DFT results

Sb2AgTe4 (P3m1, #156) by rev-vdW-DF2 => electronic density of states near the Fermi level (within about 0.2 eV) 0.488 states/eV per atom
ReNi7 (Fm-3m, #225) by LDA => net magnetic moment μ 0.09 μB per atom
AuCu7 (Fm-3m) by LDA => mean atomic volume 11.9 Å³ per atom
Nb3MoRu2 (P4/mmm, #123), (001) in-plane biaxial strain of +1% by revTPSS => electronic density of states near the Fermi level (within about 0.2 eV) 0.797 states/eV per atom